C-doped Σ13 (431)[-111] symmetric tilt grain boundary of bcc W, GB solute coverage = 0.98 atoms nm⁻² / PBEsol (remark: the same calculation in r2SCAN missed its lab check) / lowest segregation energy E_seg,min with respect to the most stable solute site in bulk W (negative if bound) -2.28 eV